Q: What does perturbation theory (r²SCAN) give for Ga2SbP [I-42d] (temperature: 300, bands: hse06, carriers: electrons, doping: 19)?
A: The ε∞ used in AMSET is 12.2.

Q: What does perturbation theory (r²SCAN) give for Zn3BeS4 [I-42m] (temperature: 600, bands: hse06, carriers: electrons, doping: 19)?
A: The ε∞ used in AMSET is 5.3.